formula, symmetry, case, theory, DOS within ~0.2 eV of EF [states/eV per atom], average vF [10⁵ m/s]
cubic TiGa3, #221, constrained to the ScGa3 lattice, PBEsol, 0.617, 5.141